When the reaction AsH3(g) + Cl* → AsH2* + HCl(g) (exchange with a surface group; the two bonds swap partners) at a surface Si atom on (110)-oriented Si surface capped with Cl atoms (simulation cell of area 1.25 nm²) is calculated with transition-state theory on HSE06-D3(BJ)//r2SCAN+rVV10 (remark: not checked against measurements; includes the strain of a crowded layer), the log10 of the barrier-crossing rate in s⁻¹ per vacant site from the gas phase at 400 °C and 1 Torr is -20.8, the log10 of the barrier-crossing rate in s⁻¹ per vacant site from the gas phase at 600 °C and 1 Torr is -15.6, the log10 of the barrier-crossing rate in s⁻¹ per vacant site from the gas phase at 800 °C and 1 Torr is -12.3, the log10 of the barrier-crossing rate in s⁻¹ per vacant site from the gas phase at 1000 °C and 1 Torr is -10.0 and the log10 surface reaction rate constant (s⁻¹, from the adsorbed state, 400 °C) is -13.1.
We ran transition-state theory on r2SCAN+rVV10 on the ligand transfer F* + SiCl2(CH3)2 → Cl* + SiFCl(CH3)2, which hands Cl to a top Si atom (originally bonded to 3 O and 1 F) on α-cristobalite SiO$_{2}$(101) with 4.9 × 10¹⁴ F atoms per cm² (cell area 1.63 nm²) (remark: this method missed its lab check on barriers) and found that its log10 r (r in s⁻¹ per free site) from the gas phase at 1 Torr, 150 °C is -18.3, its log10 r (r in s⁻¹ per free site) from the gas phase at 1 Torr, 250 °C is -14.7, its log10 r (r in s⁻¹ per free site) from the gas phase at 1 Torr, 350 °C is -12.2, its log10 k$_{ads}$→TS (s⁻¹) at 150 °C, adsorbed state as reactant is -11.0, its log10 k$_{ads}$→TS (s⁻¹) at 250 °C, adsorbed state as reactant is -6.7 and its log10 k$_{ads}$→TS (s⁻¹) at 350 °C, adsorbed state as reactant is -3.7.